First-principles data

HSE06 ΔSCF on r²SCAN+rVV10 geometries run on fluorine-terminated m-HfO₂(001) with a bridging F density of 7.6 nm⁻², surface Hf atom (bonded to 4 O and 2 F, and to Cl of the adsorbate; 1.0 Å below the adsorbate-free surface's top heavy atom) beside intact adsorbed SiMe3Cl, 0.95 nm⁻² coverage (remark: its lab check passed, but had no case like this; one of several forms of this termination; the surface is metastable, as it has a lower form; at best metastable, as a reacted form is lower; less sure for a transition metal in a compound) finished: XPS chemical shift of Hf 4f7/2 from the substrate component = 0.12 eV